| compound | method | result |
|---|---|---|
| AlIn3Sb4 structure under an imposed strain of +1% | golden rule on k·p from HSE with spin-orbit coupling, exact exchange interpolated by composition | radiative coefficient B 1.25 10⁻¹⁰ cm³/s |
| GaSb structure under an imposed strain of +1.6% | VASP (HSE06, coarse mesh) | radiative coefficient B 2.03 10⁻¹⁰ cm³/s; log10 of the direct hole Auger coefficient Cp -28.08 cm⁶/s; height of the lowest X or L valley 0.274 eV |